First-principles data

barium zinc oxide (#152)
functional: r2SCAN
electron Fröhlich coupling constant: 1.93
electron polaron stabilization energy: 100 meV
electron effective mass including polaronic renormalisation: 0.57 m₀
hole Fröhlich coupling constant: 5.39
hole-polaron binding energy Eb: 297 meV
h⁺ polaron eff. mass: 15 m₀

Al2 O11 Se4 (#7)
functional: r2SCAN
Al RMS displacement per axis at 0 K: 0.045 Å
Se RMS displacement per axis at 0 K: 0.038 Å
O RMS displacement per axis at 0 K: 0.059 Å

Ba4 Ge1 P4 (#218)
functional: r2SCAN and r2SCAN+rVV10
ωLO,max: 334 1/cm

Ba1 S4 Ti1 (#15)
functional: r2SCAN+rVV10 and r2SCAN
wavenumber of the most intense infrared band: 417 1/cm
integrated molar absorption coefficient of the strongest IR band: 670 km/mol
sum of infrared (IR) band intensities: 2204 km/mol
ωLO,max: 504 1/cm